[ωB97M-V//ωB97X-D3(BJ)] gaseous CHFBrI, name: bromofluoroiodomethane: I 5p share of the extra electron's orbital in the fragmented anion = 96 %, root-mean-square radius of the extra electron's orbital in the fragmented anion = 1.7 Å